Simulation summary

Compound & System & Theory & Remark & Result \\
\hline
V_Al near the interfaces of Si3N4 on polar-terminated Al0.25Ga0.75N & site 5.8 Å inside Al0.25Ga0.75N from interface 1, where the metal face (0001) of Al0.25Ga0.75N meets Si3N4, with 4 N nearest neighbours & DFT-HSE06 & one site in one model & net magnetic moment (spin only) in charge state -3 0.00 μB; shortest N···N separation across the vacancy, charge state -3 3.53 Å \\
a Si dangling bond (backed by two Si and one Ge) with added SH near the interface of SiO2 on Si0.5Ge0.5(001) strained to Si & 0.8 Å into the Si0.5Ge0.5 from interface 2 & DFT-HSE06 & one site in one model; its depth differs with its charge & net magnetic moment (spin only) in charge state 0 0.00 μB \\
•N≡Ga3 dangling bond with an added F, near the interface of HfO2 on GaN(0001) & N-face GaN(000-1)/HfO2, interface no. 2, 1.2 Å on the GaN side & DFT-HSE06 & one site in one model; the passivant also bonds to other atoms & net magnetic moment (spin only) in charge state 0 0.00 μB; F–N bond length, the shortest bond of the F atom, in charge state 0 1.474 Å; atomic charge of F in the intrinsic atomic orbital basis, charge state 0 -0.22 e \\
N_O defect near the interface between amorphous HfO2 and the amorphous InGaZn4O7 beneath it & z = 1.9 Å into a-InGaZn4O7 (z = 0 at interface 2), bonding neighbors: 1 Ga, 1 In, 2 Zn & DFT-HSE06 & one site in one model & net magnetic moment (spin only) in charge state +5 0.00 μB; N–O bond length, the shortest bond of the N atom, in charge state +5 1.205 Å; atomic charge of N in the intrinsic atomic orbital basis, charge state +5 0.25 e \\